crystal	symmetry	system	method	result	measured
Pt1 Rh1 Ru2	P4mm	-	r²SCAN	lattice constant a 2.698 Å; lattice constant c 7.717 Å	-
In1 Sb1	-	Cd<sub>In</sub>, 1 in 16	r²SCAN	lattice constant a 6.546 Å; mean distance from the doped site to its 4 nearest neighbours 2.807 Å; change in volume per atom -0.637 %	-
Ir1 P1 Te1	P2<sub>1</sub>/c	-	r²SCAN	lattice constant a 6.306 Å; lattice constant b 6.063 Å; lattice constant c 6.249 Å	-
Al3 Rh1 Ru2	P-3m1	-	r²SCAN	lattice constant a 4.213 Å; lattice constant c 5.156 Å; density 8.085 g/cm³; mean distance to the nearest neighbour 2.574 Å; shortest distance between two atoms 2.572 Å	-
CuMnSeTe	Cm	-	PBEsol	lattice constant a 6.965 Å; lattice constant b 4.074 Å; lattice constant c 7.036 Å	-
Co1 Ti4 Zr1	P4/mmm	Hf<sub>Zr</sub>, 1 in 4	PBEsol	lattice constant a 2.953 Å; lattice constant c 11.09 Å; mean distance from the doped site to its 12 nearest neighbours 3.014 Å; change in volume per atom -0.164 %	-
Ag1 In1 Te2	I-42d	-	r²SCAN	lattice constant a 6.519 Å; lattice constant c 12.84 Å	a = 6.42, c = 12.59 Å (chalcopyrite, 298 K)
Mn1 Ni2 Zn1	P4/mmm	-	PBEsol	lattice constant a 3.756 Å; lattice constant c 3.288 Å	-